Simulation summary

1. the reaction CCHCH2CHCCH2CH2CHO* → CCHCH2CHCCH2CH2CO* + H* on Ir(111): harmonic transition-state theory on r²SCAN+rVV10//rev-vdW-DF2 (remark: the same calculation in rev-vdW-DF2 missed its lab check on barriers) log10 of the forward rate coefficient in s⁻¹ at 200 °C 12.9, log10 of the forward rate coefficient in s⁻¹ at 300 °C 13.0, log10 of the forward rate coefficient in s⁻¹ at 400 °C 13.0, log10 of the reverse rate constant in s⁻¹ at 300 °C, per site at unit coverages 3.5
2. reaction MoCp(CO)2(NO)* → Mo(CO)2(NO)* + (Cp)* on Mo(110) precovered with 11.4 H per nm², simulation cell of 1.75 nm² in the surface plane: harmonic transition-state theory on optB88-vdW//rev-vdW-DF2 (remark: the same calculation in rev-vdW-DF2 missed its lab check on clean surfaces' barriers; DFT didn't follow the whole path; may be too fast, as any rise to the separated fragments isn't counted) decadic logarithm of the reactive sticking coefficient at 300 °C in the absence of blocking by the layer -0.2
3. TiO2 in the rutile structure with Zr occupying 4 of the Ti sites in 8 formula units, single SQS, zero stress, space group Cm, ideal rutile axes with a ≤ b: PBEsol on r²SCAN+rVV10 geometries (remark: not checked against measurements; its symmetry isn't settled) average Born effective charge of Ti along the a axis 5.71 e, mean Ti BEC along b 5.71 e, average Born effective charge of Ti along the c axis 6.95 e, average Born effective charge of Zr along the a axis 5.80 e, mean Zr BEC along b 5.80 e, average Born effective charge of Zr along the c axis 6.83 e
4. ZrHfO4 (#7), hydrogen at an interstitial site, overall spin moment 1 μB when the defect charge is 0, 0 μB when it is -1: DD-r²SCAN (remark: one charge is never the lowest (negative U)) mass-weighted lattice relaxation ΔQ between the 0 and -1 charge states 5.65 amu^½ Å, maximum displacement of any atom between the q = 0 and q = -1 geometries 0.64 angstrom
5. 180° domain boundary on (11-20) in wurtzite Al0.917Mg0.042Ti0.042N, armchair polarity-inversion boundary, single sample of random alloy occupancy over 240 sites: r²SCAN+rVV10 (remark: not checked against measurements) domain wall energy 279 mJ/m², average activation energy per unit wall area for moving a flat domain wall by one step 288 mJ/m²
6. MoP (#187), unsupported (0001) film with a thickness of 1.75 nm, made, 11 atomic layers, Mo-terminated on both sides, ordered O adlayer of 5.5 atoms/nm² on the top surface, T = 300 K, transport along [11-20], projected onto atomic spheres: r²SCAN fraction of the ballistic conductance carried by the adsorbed O atoms 0.7 %, relative contribution of atomic layer 1 from the top (molybdenum) to the ballistic conductance 15.9 %, relative contribution of atomic layer 2 from the top (phosphorus) to the ballistic conductance 0.4 %, relative contribution of atomic layer 3 from the top (molybdenum) to the ballistic conductance 16.0 %, relative contribution of atomic layer 4 from the top (phosphorus) to the ballistic conductance 0.7 %, relative contribution of atomic layer 5 from the top (molybdenum) to the ballistic conductance 13.2 %
7. wurtzite-type CoO(0001) surface with a bridging OH coverage of 5.7 nm⁻² (model of the native oxide of Co), reaction Ru(EtCp)2 → C14H17Ru* + H* (by C-H scission; Ru(EtCp)2 = bis(ethylcyclopentadienyl)ruthenium) at a full inhibitor layer of butanethiol (bound by BuSH + OH* → C4H9S* + H2O; 5.7 per nm²), less one molecule per cell,, in-plane cell area 1.40 nm², pressure of the gas 10 Pa: transition-state theory on rev-vdW-DF2//r²SCAN+rVV10 (remark: not checked against measurements; from a constrained structure, not a true saddle; this method nearly closes the oxide's gap; with estimated vibrations) Arrhenius activation energy of the reaction from the adsorbed state at 250 °C 3.19 eV, log k (base 10, k in s⁻¹) for the surface reaction from the adsorbed state at 250 °C -17.6, lg of the reactive collision probability at the surface at 250 °C -31.9
8. hydroxyl-terminated monoclinic HfO2(-111) with 2.3 terminal and 2.3 bridged OH per nm², band of the O-H stretch of hydrogen-bonded OH bonded to two Hf (2 modes per cell) at the reacting site before the step O-H* + HfCl4 → O-HfCl3* + HCl, lateral cell size 1.3 nm²: rev-vdW-DF2 mean bond length ⟨r⟩ of the stretching bonds 1.012 angstrom
9. gas-phase reaction [Al(iBu)3]2 → 2 Al(iBu)3: r²SCAN-D4//PBE0-D3(BJ) 298 K dissociation enthalpy 72.7 kJ/mol
10. Cu (#225), free-standing wire, 0.57 nm across and running along [111],, 14 atoms per unit cell, T = 300 K, transport along the wire axis: r²SCAN (remark: not checked against measurements) Sharvin conductance at a Fermi-level offset of -0.2 eV 3.83 G₀, Sharvin conductance at a Fermi-level offset of -0.1 eV 2.75 G₀, Sharvin conductance at a Fermi-level offset of +0.1 eV 2.10 G₀, Sharvin conductance at a Fermi-level offset of +0.2 eV 2.92 G₀
11. N diffusion away from the bulk at the Si-terminated ZrSi2(021) surface, axes c < a < b, 1.6 N atoms/nm², from its most stable site up to 2.58 Å deep to that on the surface: BEEF-vdW on rescaled rev-vdW-DF2 geometries (remark: not checked against measurements; a host atom moved far off its site) overall activation energy (no ZPE) 0.33 eV
12. W(CO)6 adsorbed on Ru(0001), with a full layer of H in fcc hollows, coverage 0.99 per nm², intact: r²SCAN+rVV10 energy cost of deforming the surface to its adsorbed geometry 0.00 eV, energy cost of distorting the adsorbate from its free geometry to its adsorbed geometry 0.01 eV, E_int between the deformed adsorbate and surface -0.49 eV, dispersion component of the adsorption energy from the nonlocal correlation functional -0.42 eV
13. dissociative (e,2e) ionization of gas-phase AlH2(OH) to OH⁺ and neutral AlH2: ωB97M-V//ωB97X-D3(BJ) (remark: not checked against measurements) thermodynamic energy threshold E_thr at 0 K 18.56 eV
14. wurtzite AlN with Mg on 8.33% of the cation sites and V on 4.17% of the cation sites, stress-free, one quasi-random Al42Mg4V2N48 cell: r²SCAN+rVV10 clamped static relative permittivity perpendicular to the c axis 8.44, static dielectric constant along c at fixed strain 10.09
15. dipolar dissociation (DD) channel e⁻ + Sc(OH)3 → [OH]⁻ + [Sc(OH)2]⁺ + e⁻ (gas phase): ωB97M-V//ωB97X-D3(BJ) (remark: not checked against measurements) thermodynamic energy threshold E_thr at 0 K 9.68 eV
16. V–Zn pair (neutral atoms, isolated), lowest-energy state found, separate α and β spatial orbitals: scalar-relativistic r²SCAN net unpaired electron count at an internuclear distance of 0.6 Å 3, net unpaired electron count at an internuclear distance of 0.7 Å 3, net unpaired electron count at an internuclear distance of 0.8 Å 3, net unpaired electron count at an internuclear distance of 0.9 Å 3, net unpaired electron count at an internuclear distance of 1 Å 3, net unpaired electron count at an internuclear distance of 1.1 Å 5
17. ZnGaInO4 (#10), zinc–hafnium defect pair (Zn_{Ga}–Hf_{In}), ordered cation distribution, stable (not metastable) configuration for each charge state: HSE06 (remark: the supercell may bias an open shell's anisotropy; not checked against measurements) ∂E^f/∂ε_biax, (001) plane, tensile ε > 0, q = +1, E_F = VBM 16 meV/%, dE_f/dε (uniaxial stress ∥ [100], tensile ε > 0, q = +1, E_F = E_VBM) -13 meV/%
18. a-In–Ga–Zn–O with cation ratio In:Ga:Zn = 1:3:2, O atom (bonded to 1 In and 2 Ga; 2.66 Å from the defect) at interstitial H (charge +1; as a hydroxyl; nearest metals Ga at 2.4 Å, Ga at 2.5 Å, Ga at 2.5 Å, Ga at 2.7 Å and In at 3.2 Å): HSE06 on r²SCAN geometries (remark: such values missed their lab check; a learned potential made the glass) ¹⁷O quadrupole coupling C_Q (eQV_zz/h) 5.60 MHz
19. HCl adsorbed on α-cristobalite SiO2(101) with 4.9 single silanols per nm², coverage 0.61 per nm², intact: rev-vdW-DF2//r²SCAN+rVV10 (remark: the same calculation in r2SCAN+rVV10 missed its lab check) ΔE_ads (negative means binding) -0.40 eV
20. homogeneous gas-phase silylation step SiH2Cl2 + SiHCl3 → SiH2ClSiCl3 + HCl: ωB97M-V//ωB97X-D3(BJ) (remark: not checked against measurements) singlet TS enthalpy relative to isolated reactants (T = 298 K) 262.6 kJ/mol
21. gaseous TaOBr2⁻, anion of: dibromooxotantalum: ωB97M-V//ωB97X-D3(BJ) spin multiplicity of the ground state 1
22. polar o-Hf0.5Zr0.5O2 co-doped on the cation sublattice with Gd (12.5%) and Nb (12.5%), zero stress, single Hf12Zr12Gd4Nb4O64 SQS, homogeneous polarization switching via the tetragonal phase: r²SCAN+rVV10 mean distance moved by the anions relative to the cations 0.566 angstrom, path-averaged effective charge of an anion -1.98 e
23. dissociation of MoOCl into MoO and Cl in the gas phase: CCSD(T)//ωB97X-D3(BJ) (remark: not checked against measurements; some of this molecule's thresholds have a large triples correction) BDE at 0 K 4.75 eV
24. second transition state in the aqueous cleavage of the Si-O bond of Si(CH3)(OH)2-OSiH3 (a cluster model of a low-k organosilicate) by HF2⁻ with NH4⁺, 3 further explicit waters, etchant at 1 mol/L, its parts already together, associative path; at this point: Si-O breaks and H transfer: B3LYP-D4/C-PCM r(Si–O_leaving) 2.349 angstrom, magnitude of the imaginary wavenumber 114 cm⁻¹